Calculated properties

Crystal & System & Functional & Remark & Quadrupole coupling C_Q of ¹⁷O [MHz] \\
\hline
amorphous InGaZnO4 & O atom (bonded to 2 In and 1 Ga; 3.86 Å from the defect) at an O vacancy (charge +2; the missing O was bonded to 1 In, 1 Ga and 2 Zn; nearest metals Zn at 2.2 Å, Zn at 2.4 Å, In at 2.4 Å, Ga at 3.0 Å and In at 3.6 Å) & HSE06 on r²SCAN geometries & such values missed their lab check; a learned potential made the glass; includes a lasting rearrangement of the glass & 5.08 \\